Calculated properties

the reaction EtCpH* → (EtCp)* + H* on Ni/Si-terminated NiSi(111) precovered with 1.9 (EtCp) per nm², 1.54 nm² cell, EtCpH: 1-ethylcyclopentadiene / rev-vdW-DF2 (remark: not checked against measurements) / reaction energy at infinite separation of the adsorbed species -0.58 eV
HCOOH* dissociation to COOH* + H* on O/Ru(0001) with 9.8 O atoms/nm², supercell area of 1.02 nm² / r²SCAN+rVV10//rev-vdW-DF2 (remark: not checked against measurements) / reaction energy at infinite separation of the adsorbed species 0.17 eV
dissociation of adsorbed N₂O into adsorbed NO and N on Mo(110) with 2.3 preadsorbed Cp ligands per nm², supercell area of 1.75 nm² / rev-vdW-DF2 (remark: not checked against measurements; an adsorbed state may be short-lived; it may split as it lands) / reaction energy at infinite separation of the adsorbed species -1.96 eV
step Al(CH₃)(ad) + H(ad) → CH₄(ad) + Al(ad) on the Rh (100) facet / RPBE//rev-vdW-DF2 (remark: this method puts whole depositions too far uphill) / reaction energy at infinite separation of the adsorbed species 0.37 eV
La₂O₃ in the amorphous state, reaction La-O + NH3 → La-NH2 + H-O of one molecule with one La-O bond, at one 3.6 Å bond picked for a low transition state and for a low product, with the attacked La bonded to 6 O, and the leaving O to 4 La at angles of 75°, 89°, 133° and 148° to the bond / PBE0-D3(BJ) on r²SCAN+rVV10 geometries (remark: the same calculation in r2SCAN+rVV10 missed its lab check on reaction energies; a learned potential made the glass; other bonds change too; the search is unsure in glasses with a metal; the molecule falls apart with no barrier; the attacked bond doesn't fully break; counted from a lower form of the glass) / overall reaction energy from the free gas molecule and guest-free glass to the product (negative if downhill) -1.09 eV
amorphous SiOₓ with x = 1.75 (modelled as Si40O70), reaction Si-Si + NH3 → Si-NH2 + H-Si of one molecule with one Si-Si bond, at one 2.37 Å bond picked for a low transition state, with the attacked Si bonded to 3 O and 1 Si, and the leaving Si to 3 O and 1 Si at angles of 107°, 110° and 112° to the bond / PBE0-D3(BJ) on r²SCAN+rVV10 geometries (remark: the same calculation in r2SCAN+rVV10 missed its lab check on reaction energies; the glass is a bond-switching model) / overall reaction energy from the free gas molecule and guest-free glass to the product (negative if downhill) -0.60 eV
reaction Zr(N(CH3)2)3(Cp)* → Zr(CH3NCH2)(N(CH3)2)2(Cp)* + H* on Al-terminated D023-ZrAl3(110) / rev-vdW-DF2 (remark: this method puts whole depositions too far uphill) / reaction energy at infinite separation of the adsorbed species -0.61 eV
AlH(CH₃)₂* decomposition to Al(CH₃)₂* + H* over Al/Ni-terminated NiAl(110) with 22.4 atoms/nm² of predeposited nickel, supercell area of 0.94 nm² / optB88-vdW//rev-vdW-DF2 (remark: this method puts whole depositions too far uphill; the surface itself rearranges; the program warned about an electronic state; the layer rearranges into a higher form than its reference, and a lower one may exist; an adsorbed state may be short-lived; it may split as it lands) / reaction energy at infinite separation of the adsorbed species -0.02 eV
reaction Al(C2H5)3Cl* + TiCpCl2* → Ti(C2H5)CpCl2* + Al(C2H5)2Cl* on Al-terminated Al3Ti(110) / rev-vdW-DF2 (remark: this method puts whole depositions too far uphill; a bond is so stretched that an adsorbate may be little more than its pieces) / reaction energy at infinite separation of the adsorbed species 0.33 eV
HCl* → Cl* + H* on Si-terminated Mo₃Si(110) with 8.9 Cl/nm² preadsorbed, supercell area of 1.35 nm² / r²SCAN+rVV10//rev-vdW-DF2 (remark: not checked against measurements; the layer rearranges into a higher form than its reference, and a lower one may exist) / reaction energy at infinite separation of the adsorbed species 0.02 eV
hydrogen-free silicon oxycarbide glass with 9 atomic percent carbon (simulated as Si₄₂C₁₀O₆₄), reaction Si-C + H2S → Si-SH + H-C of one molecule with one Si-C bond, attack at Si bearing 2 O and 2 C, at one 2.05 Å bond selected for a low-energy TS, leaving C attached to 4 Si with its other bonds at 100°, 101° and 113° to this one / r²SCAN on r²SCAN+rVV10 geometries (remark: the same calculation in r2SCAN+rVV10 missed its lab check on reaction energies; the glass is a bond-switching model) / overall reaction energy from the free gas molecule and guest-free glass to the product (negative if downhill) 0.47 eV
reaction of surface-bound SiH₄ with one fluorine adatom to yield SiH₃ and HF, both adsorbed, on the Si-terminated (210) face of HfSi (b axis shortest, a axis longest) / optB88-vdW//rev-vdW-DF2 (remark: not checked against measurements) / reaction energy at infinite separation of the adsorbed species 1.48 eV
a-Si₂N₂O (1.7 NH₂ nm⁻², 3.4 OH nm⁻², 3.4 NH nm⁻²), etch step (*O)SiF3 + HCl(g) → *OH + SiClF3(g) (HCl breaking the last Si-O back bond; once the site has reacted with 2 HF; the site also has a dative bond to *NH2), at the Si initially bonded to F at 1.64, 1.64 and 1.67 Å, N at 1.75 Å and O at 1.77 Å, breaking its 1.77 Å bond, 1.18 nm² cell / HSE06-D3(BJ)//r²SCAN+rVV10 (remark: not checked against measurements; its edge-sharing tetrahedra may be unusually reactive; one patch of a glass that a learned potential made; one site of one small amorphous model; the by-product is still bonded; the reference surface relaxed to a lower form; the surface is metastable, as it has a lower form) / reaction energy from separated reactants to adsorbed products 0.40 eV
α-cristobalite SiO2(101) with 4.9 single silanols per nm², reaction O-Ta(NMe2)4* + O3 → O-Ta(NMe2)3(NMeCH2-OOOH)* (oxidant's insertion; following O-H* + Ta(NMe2)5 → O-Ta(NMe2)4* + HNMe2; the grafted Ta is bonded to one O of the surface), 1.63 nm² cell / r²SCAN+rVV10 (remark: not checked against measurements) / reaction energy ΔE, separated reactants → product -2.44 eV
surface reaction SiCl₃F_ads → SiCl₂F_ads + Cl_ads on C54-type TiSi₂(131) terminated by both Si and Ti atoms (axis convention a < b < c) / r²SCAN+rVV10//rev-vdW-DF2 (remark: not checked against measurements) / reaction energy at infinite separation of the adsorbed species -2.32 eV
Ta₂O₅ in the amorphous state, reaction Ta-O + HBr → Ta-Br + H-O of one molecule with one Ta-O bond, lowest of all such bonds tested / PBE0-D3(BJ) on r²SCAN+rVV10 geometries (remark: the same calculation in r2SCAN+rVV10 missed its lab check on reaction energies; a learned potential made the glass; the search is unsure in glasses with a metal; the attacked bond doesn't fully break) / overall reaction energy from the free gas molecule and guest-free glass to the product (negative if downhill) -0.47 eV